First-principles data

| Compound | Symmetry | Functional | Calculated least direct gap [eV] | Calculated band gap with spin-orbit coupling [eV] |
|---|---|---|---|---|
| monoclinic LiYMgWN4 | Pc, monoclinic | HSE06 | 4.39 | 4.10 |